Computed values

[DFT-PBEsol] TaCrSiC3 (P3m1), in the TaMoSiC3 lattice: frequency of the lowest Γ-point optical mode (negative values denote imaginary frequencies) = 88.05 1/cm